We ran one-shot HSE06 on r2SCAN+rVV10 orbitals and geometries on an unsupported (110) nanosheet comprising 6 cationic layers of t-ZrO2 (P42/nmc) (planes indexed using lattice constants 3.6, 3.6, 5.2 Å, surface oxygen replaced by NH, 2 on each face of the 26 Å² cell) (remark: not checked against measurements; it may have no barrier to the lower form; sensitive to the arrangement of H; only metastable) and found that its ionization energy shift with respect to the bare film (referenced to the bulk band edge, average of both faces) is -1.91 eV.

When an unsupported (110) nanosheet comprising 8 cationic layers of t-Hf0.5Zr0.5O2 (P42/nmc) (2 H2O adsorbed on each side of the slab per 26 Å² cell, Hf and Zr on alternating planes, indexed to a 3.6 × 3.6 × 5.2 Å bulk cell) is calculated with one-shot HSE06 on r2SCAN+rVV10 orbitals and geometries (remark: not checked against measurements; it may have no barrier to the lower form; sensitive to the arrangement of H; only metastable), the ionization energy shift with respect to the bare film (referenced to the bulk band edge, average of both faces) is -1.96 eV.